Calculated properties

Compound  Symmetry  Case  Functional  Result
chromium antimony trisulfide (CrSbS3)  Pnma, #62  P_{S} defect (next to 2 Cr and 1 Sb), 1-in-24 replacement  r2SCAN+rVV10  total spin magnetic moment of the cell 23 μB; largest atomic spin magnetic moment 2.889 μB
Y3Ge2Si2  C2/m  (001) surface, 13.4 Å film  r²SCAN  electronic density of states near the Fermi level (within about 0.2 eV) 0.404 states/eV per atom